At the r2SCAN+SOC level, Pd_Sn[0] in PdSnZr [P6₃/mmc] (36-atom simulation cell) shows a density of electronic states g(E) within roughly 0.4 eV on either side of the Fermi level of 0.511 states/eV per atom. At the DFT (r2SCAN) level, Au_Co (site 3 of 5) in Co₅Rh₂Ru₃ [P3m1] (x_Au = 20%) (remark: doubtful: two programs disagree under PBEsol) shows a density of electronic states g(E) within roughly 0.4 eV on either side of the Fermi level of 1.069 states/eV per atom and a net spin magnetisation per cell of 8.007 μ_B.